Computed values

Q: What does PET-MAD-S 1.6 (machine-learned potential) give for RhPt2Zr2Y [I4mm]?
A: The heat of formation is -1.05 eV/atom.